Simulation summary

crystal & theory & remark & energy of formation from CH$_{4}$(g), H$_{2}$O(g) and H$_{2}$(g) [eV] \\
\hline
CH$_{3}$C(C)C(CH$_{2}$)(CH$_{3}$)O(ads) on Ru(0001) & RPBE//rev-vdW-DF2 & the same calculation in rev-vdW-DF2 missed its lab check & 7.04 \\